compound; symmetry; method; remark; alloy formation enthalpy from the Pnma parent compounds CaSeO3 and CaSO3 [meV/atom]
monoclinic Ca4Se3SO12; Pm, #6; DFT (r2SCAN); doubtful: it includes the strain energy of another functional's geometry; 4.225